MgAl2Ge3 (P2/m) was studied in r²SCAN, from the optical spectrum, where its Drude plasma frequency equals 10.04 eV.
BaI₂F (P4/nmm, #129) was studied in r²SCAN, from the optical spectrum, where its Drude plasma frequency equals 4.00 eV.
Within r²SCAN, from the optical spectrum, Na₂Zr₅Se₈ (C2/m, #12) is found to have a Drude plasma frequency of 3.26 eV.
SrMg₂Ir₂ (I4/mmm, #139) (wavelength: 633, thickness: 10) was studied in r²SCAN, from the optical spectrum, where its Drude plasma frequency equals 1.58 eV.